Calculated properties

When ZrPt2Se6 (space group P-31m) is calculated with rev-vdW-DF2, the electron effective mass is 0.74 m_e.
We ran DFT (LDA) on TaNb2Si2 (space group P4/mbm) (+1.6% (110) biaxial strain) and found that its density of states within about 0.2 eV of the Fermi level is 0.628 states/eV per atom.
We ran DFT-PBEsol on Hf2V3N5 (space group P-6m2) and found that its formation energy is -1.32 eV/atom.
When MnNi5Al4 (space group P4/mmm) is calculated with DFT-PBEsol, the volume is 11.8 Å³/atom.
We ran DFT-r2SCAN on PtCu5Al6 (space group Cmmm) and found that its formation energy is -0.36 eV/atom.
When Na3InCl6 (space group R3) (under 1 GPa pressure) is calculated with DFT-HSE06, the change in volume is -3.950 %.
When Ba2GeSe4 (space group P2_1/m) (+3% (100) biaxial strain) is calculated with DFT-HSE06, the calculated smallest direct gap is 2.538 eV.
When Mo2S2SeTe (space group P3m1) (biaxially strained by -3% in the (0001) plane, cell otherwise fixed) is calculated with HSE03, the calculated smallest direct gap is 1.565 eV.
When Sn4TeS7 (space group P3m1) (-1.5% biaxial strain in the (0001) plane) is calculated with MACE-MPA-0+D3(BJ) (machine-learned potential), the volume is 23.1 Å³/atom.
We ran MVS on NbIr2Fe (space group Cmcm) and found that its magnetic moment is 0.57 μB/atom.
We ran DFT-r2SCAN on Na2Nb2Se3S (space group P3m1) and found that its lowest optical phonon at the zone centre (negative if imaginary) is 45.15 cm⁻¹.
When Ti3MoCu3 (space group R3m) is calculated with BEEF-vdW, the density of states within about 0.2 eV of the Fermi level is 0.953 states/eV per atom.
When SbSe2 (space group C2/m) (-1% (001) biaxial strain) is calculated with rVV10, the calculated band gap is 0.50 eV.
We ran DD-RSH-CAM on C13H6F4O4S (space group P212121) and found that its calculated band gap is 5.44 eV.
We ran PET-OMat-S (machine-learned potential) on Co2Cu3Fe3 (space group Pm) and found that its bulk modulus is 160 GPa.
When CaPdCu (space group Imma) is calculated with DFT-PBEsol, the volume is 17.3 Å³/atom.
We ran DFT-r2SCAN on CrFe3Te4 (space group P-43m) (-3% (001) biaxial strain) (remark: doubtful) and found that its energy relative to the unstrained cell is 2.617 meV/atom and its mean in-plane stress, positive in tension is -0.755 GPa.
We ran DFT-r2SCAN on CsFeI3 (space group P6_3/mmc) (antiferromagnetic order between adjacent (0001) planes) (remark: doubtful: the run may have ended in a false, metastable or unconverged electronic or spin state) and found that its energy relative to the ferromagnetic start is -21.24 meV per Fe atom.
We ran r²SCAN-L on CaAuSb (space group P63mc) (+2.4% biaxial strain in the (10-10) plane) (remark: doubtful: the average over energy may be far from the value at the Fermi level itself, and can even change the other way) and found that its density of states within about 0.2 eV of the Fermi level is 0.048 states/eV per atom.
When CsKPb2As2 (space group P3m1) is calculated with PET-OMat-S+D3(BJ) (machine-learned potential), the shear modulus (Hill average) is 12.55 GPa, the Young's modulus (Hill average) is 31.82 GPa, the elastic constant C11 is 39.59 GPa, the elastic constant C12 is 18.85 GPa, the elastic constant C13 is 13.57 GPa and the elastic constant C33 is 35.38 GPa.
We ran rev-vdW-DF2 on FePTe4 (space group C2/m) and found that its formation energy is 0.00 eV/atom.
When CuCr2Te4 (space group Fd-3m) (spins up-up-down-down) is calculated with DFT-PBEsol, the mean distance to the nearest neighbour is 2.560 Å.
We ran DFT-r2SCAN on CsCaBiBr6 (space group P312) and found that its volume is 43.4 Å³/atom.
We ran DFT-r2SCAN on Fe6Pd5Ni (space group Immm) and found that its density of states within about 0.4 eV of the Fermi level is 0.630 states/eV per atom, its spin polarisation near the Fermi level is -59.03 % and its largest spin moment on one atom is 3.230 μB.
When Sc3Co2Ga (space group P4/mmm) (antiferromagnetic order between adjacent (110) planes) is calculated with DFT-r2SCAN, the density of states within about 0.4 eV of the Fermi level is 0.535 states/eV per atom and the largest spin moment on one atom is 1.079 μB.
When FeMnS3 (space group P2_1/m) is calculated with DFT-r2SCAN, the density of states within about 0.2 eV of the Fermi level is 0.492 states/eV per atom, the spin polarisation near the Fermi level is -44.19 % and the largest spin moment on one atom is 2.799 μB.
When Ag2TiWO6 (space group R3) is calculated with DFT-HSE06, the calculated smallest direct gap is 3.661 eV.
We ran DFT-r2SCAN on CrS (space group P63/mmc) (remark: not the ground state) and found that its bulk modulus is 80 GPa.
When TiTaNiCu2 (space group P4/nmm) (-2.4% (110) biaxial strain) is calculated with BLYP, the density of states within about 0.2 eV of the Fermi level is 0.639 states/eV per atom, the energy relative to the unstrained cell is 15.86 meV/atom and the mean in-plane stress, positive in tension is -7.806 GPa.
We ran v2-sregTM on GaAlSbAs (space group Pmm2) and found that its median energy of the optical transitions is 3.714 eV.
We ran PET-OMat-S (machine-learned potential) on MnRh5Cu2 (space group I4/mmm) (-0.8% (100) biaxial strain) and found that its volume is 13.3 Å³/atom.
When VTiMoS6 (space group P3m1) (with the lattice vectors of WTiMoS6) is calculated with r²SCAN+D3(BJ), the magnetic moment is 0.11 μB/atom.